orthorhombic ordered BeSe0.75S0.25 in Pmn21 | HSE06 hybrid DFT | computed least direct gap: 4.37 eV | computed band gap with spin-orbit coupling: 4.05 eV | density: 3.88 g/cm³ | energy above competing phases: 14 meV/atom